When the reaction MoO2Br2(g) + 3/2 HCHO(g) → Mo(s) + 3/2 CO2(g) + 2 HBr(g) + 1/2 H2O(g) is calculated with ωB97M(2) with measured sublimation enthalpies (remark: the same calculation in ωB97M-V missed its lab check), the reaction enthalpy at 298 K is -0.67 eV. When a C atom (bonded to 3 H and C; one of 8 alike) of intact adsorbed Hf(OiPr)4 on α-cristobalite SiO2(101) with 4.9 single silanols per nm² (coverage 0.61 per nm²) is calculated with r²SCAN on r²SCAN+rVV10 geometries (remark: at best metastable, as a reacted form is lower), the Bader charge of C (ground state) is -0.05 e, the Bader charge of C (with the core hole, counting its charge) is -1.11 e, the adsorbate's gain of Bader electrons with the core hole (which overstates the charge transfer) is 0.05 and the range of the initial-state C 1s shifts over the like atoms (highest less lowest) is 0.22 eV. We ran r2SCAN on a Ga atom (bonded to 4 O; 3.05 Å from the defect) at an O vacancy holding two H (charge 0; as two H on metals; the missing O was bonded to 1 In, 1 Ga and 1 Zn; nearest metals Zn at 2.1 Å, In at 2.1 Å, Zn at 2.7 Å, Ga at 3.0 Å and Ga at 3.1 Å) in a-InGaZnO₄ (cooling rate 3 K/ps) (remark: not checked against measurements; a learned potential made the glass; with the core hole its sign may differ) and found that its initial-state Ga 1s binding-energy shift (relative to its element's mean in the defect-free film) is -0.31 eV and its initial-state Ga 1s binding-energy shift (relative to the same atom without the defect) is -0.51 eV. When a surface Ru atom (bonded to 9 Ru, and to Cl of the adsorbate; level with the adsorbate-free surface's top heavy atom; one of 2 alike) beside intact adsorbed HfCl4 on clean Ru(0001) surface (adsorption density 0.99 nm⁻²) is calculated with r²SCAN+rVV10, the shortest bond length Ru-Ru is 2.61 Å, the longest bond length Ru-Ru is 2.74 Å and the bond length Ru-Cl (to the adsorbate) is 2.46 Å. When the dissociative attachment of a free electron to SnFI₂ (gas phase, products SnFI⁻ and I) is calculated with ωB97M-V//ωB97X-D3(BJ) (remark: not checked against measurements), the thermochemical threshold energy at 0 K is -0.81 eV. We ran HSE06-D3//r²SCAN+rVV10 on Ta(NMe2)5 adsorbed on 4H-SiC(0001), with one OH on each top Si atom (coverage 1.02 per nm², intact) (remark: not checked against measurements; an idealized termination) and found that its adsorption energy (negative if bound) is -0.84 eV. When Rh single atom + V_Te(top) + V_Te(bottom), same column, in free-standing 1H-MoTe₂ monolayer is calculated with HSE06+rVV10 on r²SCAN+rVV10 geometries (remark: not checked against measurements; leaving the opening costs more), the barrier to pass through the sheet from its deepest site is 0.58 eV. When the surface reaction SiCl₂N(C(CH₃)(NCH₃))(CH₃)(ads) → Me-amd(ads) + SiCl₂(ads) on CoSi(100) (Co/Si termination) (Me-amd: N,N'-dimethylacetamidinate) is calculated with harmonic transition-state theory on rev-vdW-DF2 (remark: this method missed its lab check on barriers), the log10 of the forward rate constant in s⁻¹ (200 °C) is 7.3, the log10 of the forward rate constant in s⁻¹ (300 °C) is 8.3, the log10 of the forward rate constant in s⁻¹ (400 °C) is 9.0 and the log10 of the backward rate constant in s⁻¹ (300 °C, per site at unit coverages) is 8.5.